PBE0@PBE gives a Rb-for-K substitution in BiF6K (space group Ia-3, No. 206) (substituted fraction x = 1/4) a calculated HOMO-LUMO gap of 5.799 eV.
As measured, SiO2 (P42/mnm) has a = 4.178 Å (stishovite, 296 K, X-ray diffraction) and a density of 4.289 g/cm³ (stishovite). DFT (PBEsol) gives stishovite (SiO2) (space group P4_2/mnm) a lattice parameter a of 4.197 Å, a cell parameter along the c axis of 2.679 Å, a theoretical density of 4.229 g cm⁻³, a mean NN distance of 1.766 Å and a minimum interatomic distance of 1.766 Å.
DFT (PBEsol) predicts that Sn2GeSTe2 (space group P3m1) has a bulk modulus K of 44 GPa.
HSE06 hybrid DFT gives a sheet of GeSb2Se4 (space group R3m) (1 layer) (remark: doubtful) a CBM depth below vacuum of 4.7 eV.